Calculated properties

Within r²SCAN, Cu2RhSe4 (space group P2/m) is found to have an average DOS within approximately ±0.4 eV of the Fermi level of 0.414 states/eV per atom.